Simulation summary

a mean-field microkinetic model on optB88-vdW//rev-vdW-DF2 (worse than guessing on published processes) run on thermal ALD of Rh on Rh(111) from Rh(acac)3, then NH3, then H2, doses: 10 Pa for 2 s then 100 Pa for 10 s then 100 Pa for 10 s, with 5 s purges, acac: acetylacetonate (remark: this model missed its lab check; the model has no sink for the precursor's carbon, so any that stays limits growth; no growth of Rh, with solid C favoured; that may be false, as this functional puts deposition too far uphill; not yet steady) finished: net Rh loading per cycle at T = 100 °C = 0.00 atoms/nm²
a mean-field microkinetic model on r2SCAN+rVV10//rev-vdW-DF2 (worse than guessing on published processes) run on thermal atomic layer deposition of RhSi from RhCl3 and then SiH3Cl on the silicon-terminated RhSi(011) surface (MnP structure, b < a < c), doses: 10 Pa for 2 s then 100 Pa for 10 s, with 5 s purges (remark: this model missed its lab check; growth from the precursor alone may be false; some by-products' volatility is assumed; saturation is unsure, as dense layers rebuild the surface; unlimited, CVD-like growth from an endless supply of gas; the amount may depend on the film's assumed reach) finished: net Rh loading per cycle at T = 300 °C = 38 atoms/nm², net Si loading per cycle at T = 300 °C = 51 atoms/nm²